Calculated properties

HfTaC (R3m) was studied in PET-OMAD-S (machine-learned potential), where its arithmetic mean of the Voigt and Reuss shear moduli equals 38.10 GPa, its VRH Young's modulus equals 106.2 GPa, its single-crystal elastic constant C11 equals 292.3 GPa, its single-crystal elastic constant C12 equals 118.1 GPa, its single-crystal elastic constant C13 equals 98.26 GPa and its single-crystal elastic constant C33 equals 294.0 GPa.
When RbF (Fm-3m) is measured, the shear modulus is 12.7 GPa, the Young's modulus is 33.35 GPa (NaCl structure, polycrystal, 298 K, Voigt-Reuss-Hill average of single-crystal constants, from single-crystal elastic constants), the C11 is 55.25 GPa (300 K), the C12 is 12.5 GPa (rock salt, single crystal) and the C44 is 9.1 GPa (rock salt, single crystal). rock-salt RbF was studied in DFT-PBEsol, where its arithmetic mean of the Voigt and Reuss shear moduli equals 14.66 GPa, its VRH Young's modulus equals 37.75 GPa, its single-crystal elastic constant C11 equals 61.50 GPa, its single-crystal elastic constant C12 equals 13.64 GPa and its single-crystal elastic constant C44 equals 10.44 GPa.